HSE06 gives an O vacancy with added F near the interface of amorphous Al2O3 on amorphous In3GaZn2O8 (2.6 Å into the amorphous In3GaZn2O8 from interface 1) (remark: one site in one model; shallow levels aren't counted) an only stable charge state within the gap of amorphous In$_{3}$GaZn$_{2}$O$_{8}$ of 1 e.